DFT results

Na₄Ra₃Sb₄ (Immm) was studied in r2SCAN+rVV10 shifted to the HSE06 gap, where its refractive index extrapolated to infinite wavelength equals 3.01, its high-frequency dielectric constant ε_∞ equals 9.09, its 589 nm refractive index equals 3.45, its birefringence Δn at long wavelengths equals 0.233, its optical anisotropy Δn (589 nm) equals 0.422 and its direct-transition absorption onset at α = 1 × 10⁴ cm⁻¹ equals 0.63 eV.
Within r2SCAN+U shifted to the HSE06 gap, KFe₃(HAsO₄)₂(AsO₄)₂ (C2/c) is found to have a refractive index extrapolated to infinite wavelength of 1.79, a high-frequency dielectric constant ε_∞ of 3.19, a 589 nm refractive index of 1.83, a birefringence Δn at long wavelengths of 0.041, an optical anisotropy Δn (589 nm) of 0.041 and an Abbe no. of 24.
Within r2SCAN+rVV10 shifted to the HSE06 gap, C₃₆H₄₂O₂ (P-1) is found to have a refractive index extrapolated to infinite wavelength of 1.85, a high-frequency dielectric constant ε_∞ of 3.43, a 589 nm refractive index of 1.98, a birefringence Δn at long wavelengths of 0.397, an optical anisotropy Δn (589 nm) of 0.594 and a direct-transition absorption onset at α = 1 × 10⁴ cm⁻¹ of 2.66 eV.
Within r2SCAN+rVV10 shifted to the HSE06 gap, KBrCl₆ (C2/m) is found to have a refractive index extrapolated to infinite wavelength of 1.98, a high-frequency dielectric constant ε_∞ of 3.91, a 589 nm refractive index of 2.12, a birefringence Δn at long wavelengths of 0.376, an optical anisotropy Δn (589 nm) of 0.481 and an Abbe no. of 8.1.
Ba₂HgSb₂ (Cmc2₁) was studied in r2SCAN+rVV10 shifted to the HSE06 gap, where its refractive index extrapolated to infinite wavelength equals 3.58, its high-frequency dielectric constant ε_∞ equals 12.8, its 589 nm refractive index equals 4.33, its birefringence Δn at long wavelengths equals 0.265, its optical anisotropy Δn (589 nm) equals 0.319 and its direct-transition absorption onset at α = 1 × 10⁴ cm⁻¹ equals 0.67 eV.
Within r2SCAN+rVV10 shifted to the HSE06 gap, ordered K₀.₅Na₀.₅TlI₂ (P2/m) is found to have a refractive index extrapolated to infinite wavelength of 2.07, a high-frequency dielectric constant ε_∞ of 4.27, a 589 nm refractive index of 2.16, a birefringence Δn at long wavelengths of 0.030, an optical anisotropy Δn (589 nm) of 0.037 and an Abbe no. of 15.
Rb₄Hf₅O₁₂ (P-3m1) was studied in r2SCAN shifted to the HSE06 gap, where its refractive index extrapolated to infinite wavelength equals 1.92, its high-frequency dielectric constant ε_∞ equals 3.69, its 589 nm refractive index equals 1.95, its birefringence Δn at long wavelengths equals 0.002, its optical anisotropy Δn (589 nm) equals 0.002 and its Abbe no. equals 44.
RaHfF6 (R-3m) was studied in r2SCAN shifted to the HSE06 gap, where its refractive index extrapolated to infinite wavelength equals 1.53, its high-frequency dielectric constant ε_∞ equals 2.34, its 589 nm refractive index equals 1.54, its birefringence Δn at long wavelengths equals 0.026, its optical anisotropy Δn (589 nm) equals 0.027 and its Abbe no. equals 94.
Within r2SCAN shifted to the HSE06 gap, RaBiPtO₆ (P312) is found to have a refractive index extrapolated to infinite wavelength of 2.52, a high-frequency dielectric constant ε_∞ of 6.34, a 589 nm refractive index of 1.79, a birefringence Δn at long wavelengths of 0.478, an optical anisotropy Δn (589 nm) of 1.312 and a direct-transition absorption onset at α = 1 × 10⁴ cm⁻¹ of 1.35 eV.
Within r2SCAN+rVV10 shifted to the HSE06 gap, C10H5BrCl2N2 (P21) is found to have a refractive index extrapolated to infinite wavelength of 1.84, a high-frequency dielectric constant ε_∞ of 3.38, a 589 nm refractive index of 1.89, a birefringence Δn at long wavelengths of 0.181, an optical anisotropy Δn (589 nm) of 0.200 and an Abbe no. of 23.
Within r2SCAN+rVV10 shifted to the HSE06 gap, Rb₃TlNp₂S₆ (C2/m) is found to have a refractive index extrapolated to infinite wavelength of 2.34, a high-frequency dielectric constant ε_∞ of 5.48, a 589 nm refractive index of 2.58, a birefringence Δn at long wavelengths of 0.325, an optical anisotropy Δn (589 nm) of 0.522 and a direct-transition absorption onset at α = 1 × 10⁴ cm⁻¹ of 1.77 eV.
Within r2SCAN+rVV10 shifted to the HSE06 gap, Na₃AmBr₆ (R3) is found to have a refractive index extrapolated to infinite wavelength of 1.72, a high-frequency dielectric constant ε_∞ of 2.97, a 589 nm refractive index of 1.76, a birefringence Δn at long wavelengths of 0.011, an optical anisotropy Δn (589 nm) of 0.017 and a direct-transition absorption onset at α = 1 × 10⁴ cm⁻¹ of 2.59 eV.
Tl₂ThI₄Br₂ (C2/m) was studied in r2SCAN shifted to the HSE06 gap + SOC, where its refractive index extrapolated to infinite wavelength equals 2.17, its high-frequency dielectric constant ε_∞ equals 4.71, its 589 nm refractive index equals 2.29, its birefringence Δn at long wavelengths equals 0.073, its optical anisotropy Δn (589 nm) equals 0.091 and its Abbe no. equals 13.
tetragonal Ruddlesden-Popper Sr3Hf2O7 (I4/mmm) was studied in r2SCAN shifted to the HSE06 gap, where its refractive index extrapolated to infinite wavelength equals 1.91, its high-frequency dielectric constant ε_∞ equals 3.66, its 589 nm refractive index equals 1.94, its birefringence Δn at long wavelengths equals 0.021, its optical anisotropy Δn (589 nm) equals 0.022 and its Abbe no. equals 43.
Within r2SCAN+rVV10 shifted to the HSE06 gap, Sb₃SeBr₄Cl₃ (P3m1) is found to have a refractive index extrapolated to infinite wavelength of 2.48, a high-frequency dielectric constant ε_∞ of 6.16, a 589 nm refractive index of 2.72, a birefringence Δn at long wavelengths of 0.119, an optical anisotropy Δn (589 nm) of 0.160 and a direct-transition absorption onset at α = 1 × 10⁴ cm⁻¹ of 2.82 eV.
Within r2SCAN shifted to the HSE06 gap + SOC, Rb₂Pb₂Ti₂O₇ (P-3m1) is found to have a refractive index extrapolated to infinite wavelength of 1.93, a high-frequency dielectric constant ε_∞ of 3.71, a 589 nm refractive index of 1.99, a birefringence Δn at long wavelengths of 0.093, an optical anisotropy Δn (589 nm) of 0.113 and an Abbe no. of 21.
KLiPtCl₆ (P312) was studied in r2SCAN+rVV10 shifted to the HSE06 gap, where its refractive index extrapolated to infinite wavelength equals 1.87, its high-frequency dielectric constant ε_∞ equals 3.51, its 589 nm refractive index equals 1.94, its birefringence Δn at long wavelengths equals 0.035, its optical anisotropy Δn (589 nm) equals 0.049 and its Abbe no. equals 15.
Within r2SCAN+U shifted to the HSE06 gap, Ni(VO)₂(PO₄)₂·4H₂O (I4/m) is found to have a refractive index extrapolated to infinite wavelength of 1.70, a high-frequency dielectric constant ε_∞ of 2.89, a 589 nm refractive index of 1.72, a birefringence Δn at long wavelengths of 0.158, an optical anisotropy Δn (589 nm) of 0.167 and an Abbe no. of 46.
Within r2SCAN+U+rVV10 shifted to the HSE06 gap, V₃O₇ (Pmmn) is found to have a refractive index extrapolated to infinite wavelength of 2.24, a high-frequency dielectric constant ε_∞ of 5.04, a 589 nm refractive index of 2.47, a birefringence Δn at long wavelengths of 0.277, an optical anisotropy Δn (589 nm) of 0.482 and a direct-transition absorption onset at α = 1 × 10⁴ cm⁻¹ of 2.43 eV.
Tl₃La₂CeTe₆ (C2/m) was studied in r2SCAN+rVV10 shifted to the HSE06 gap, where its refractive index extrapolated to infinite wavelength equals 2.71, its high-frequency dielectric constant ε_∞ equals 7.32, its 589 nm refractive index equals 2.95, its birefringence Δn at long wavelengths equals 0.001, its optical anisotropy Δn (589 nm) equals 0.026 and its direct-transition absorption onset at α = 1 × 10⁴ cm⁻¹ equals 2.89 eV.
ordered Mg₀.₂₅Hg₀.₇₅Te (P-43m) was studied in r2SCAN shifted to the HSE06 gap + SOC, where its refractive index extrapolated to infinite wavelength equals 3.38, its high-frequency dielectric constant ε_∞ equals 11.4, its 589 nm refractive index equals 3.74, its direct-transition absorption onset at α = 1 × 10⁴ cm⁻¹ equals 0.52 eV, its calculated absorption onset relative to the band gap equals 0.00 eV and its direct-transition absorption onset at α = 10 × 10⁴ cm⁻¹ equals 1.92 eV.
Sr2PbV2O8 (R3m) was studied in r2SCAN shifted to the HSE06 gap + SOC, where its refractive index extrapolated to infinite wavelength equals 2.12, its high-frequency dielectric constant ε_∞ equals 4.48, its 589 nm refractive index equals 2.18, its birefringence Δn at long wavelengths equals 0.030, its optical anisotropy Δn (589 nm) equals 0.030 and its Abbe no. equals 23.
Within r2SCAN+rVV10 shifted to the HSE06 gap, AgIn₃P₂Se₂ (P-4m2) is found to have a refractive index extrapolated to infinite wavelength of 2.89, a high-frequency dielectric constant ε_∞ of 8.34, a 589 nm refractive index of 3.11, a birefringence Δn at long wavelengths of 0.026, an optical anisotropy Δn (589 nm) of 0.118 and a direct-transition absorption onset at α = 1 × 10⁴ cm⁻¹ of 0.98 eV.
SrHfO₃ (Imma) was studied in r2SCAN shifted to the HSE06 gap, where its refractive index extrapolated to infinite wavelength equals 1.95, its high-frequency dielectric constant ε_∞ equals 3.82, its 589 nm refractive index equals 1.98, its birefringence Δn at long wavelengths equals 0.017, its optical anisotropy Δn (589 nm) equals 0.018 and its Abbe no. equals 45.
Within r2SCAN+rVV10 shifted to the HSE06 gap, Cs4InSbCl12 (P4/mmm) is found to have a refractive index extrapolated to infinite wavelength of 1.78, a high-frequency dielectric constant ε_∞ of 3.17, a 589 nm refractive index of 1.85, a birefringence Δn at long wavelengths of 0.013, an optical anisotropy Δn (589 nm) of 0.023 and a direct-transition absorption onset at α = 1 × 10⁴ cm⁻¹ of 2.41 eV.
Within r2SCAN+U shifted to the HSE06 gap, Ba₂CoPaO₆ (Fm-3m) is found to have a refractive index extrapolated to infinite wavelength of 2.20, a high-frequency dielectric constant ε_∞ of 4.84, a 589 nm refractive index of 2.27, an Abbe no. of 23, a direct-transition absorption onset at α = 1 × 10⁴ cm⁻¹ of 4.46 eV and a calculated absorption onset relative to the band gap of 0.06 eV.
Within r2SCAN shifted to the HSE06 gap, Ra₃CdNb₂O₉ (P-3m1) is found to have a refractive index extrapolated to infinite wavelength of 2.12, a high-frequency dielectric constant ε_∞ of 4.49, a 589 nm refractive index of 2.17, a birefringence Δn at long wavelengths of 0.022, an optical anisotropy Δn (589 nm) of 0.024 and an Abbe no. of 29.
ordered Mg₀.₅Zn₀.₅SiO₃ (C2/c) was studied in r2SCAN shifted to the HSE06 gap, where its refractive index extrapolated to infinite wavelength equals 1.65, its high-frequency dielectric constant ε_∞ equals 2.73, its 589 nm refractive index equals 1.66, its birefringence Δn at long wavelengths equals 0.035, its optical anisotropy Δn (589 nm) equals 0.037 and its Abbe no. equals 73.
Within r2SCAN+rVV10 shifted to the HSE06 gap, PdF₂ (P2₁/c) is found to have a refractive index extrapolated to infinite wavelength of 2.02, a high-frequency dielectric constant ε_∞ of 4.09, a 589 nm refractive index of 2.19, a birefringence Δn at long wavelengths of 0.307, an optical anisotropy Δn (589 nm) of 0.344 and a direct-transition absorption onset at α = 1 × 10⁴ cm⁻¹ of 2.76 eV.
HgC₄N₃H₅Cl₂ (P2₁/m) was studied in r2SCAN+rVV10 shifted to the HSE06 gap, where its refractive index extrapolated to infinite wavelength equals 1.88, its high-frequency dielectric constant ε_∞ equals 3.52, its 589 nm refractive index equals 1.93, its birefringence Δn at long wavelengths equals 0.228, its optical anisotropy Δn (589 nm) equals 0.251 and its Abbe no. equals 24.
Within r2SCAN shifted to the HSE06 gap + SOC, Rb₃Sr₂PaTe₆ (C2/m) is found to have a refractive index extrapolated to infinite wavelength of 2.29, a high-frequency dielectric constant ε_∞ of 5.24, a 589 nm refractive index of 2.61, a birefringence Δn at long wavelengths of 0.077, an optical anisotropy Δn (589 nm) of 0.170 and a direct-transition absorption onset at α = 1 × 10⁴ cm⁻¹ of 2.16 eV.
MgCo4(P2O7)4 (P1) was studied in r2SCAN+U shifted to the HSE06 gap, where its refractive index extrapolated to infinite wavelength equals 3.10, its high-frequency dielectric constant ε_∞ equals 9.60, its 589 nm refractive index equals 2.40, its birefringence Δn at long wavelengths equals 1.714, its optical anisotropy Δn (589 nm) equals 0.469 and its direct-transition absorption onset at α = 1 × 10⁴ cm⁻¹ equals 0.58 eV.